First-principles data

1. cubic AlAs8Ga7 (F-43m, #216), platinum dopant on a gallium site (Pt_{Ga}), chemically ordered alloy, 4a site, 4 As neighbors, mean bond length 2.46 Å: r2SCAN (remark: this charge state isn't settled) distance between Pt and its nearest neighbor As in the +1 charge state 2.42 angstrom, Pt displacement from the ideal lattice site, charge state +1 0.09 angstrom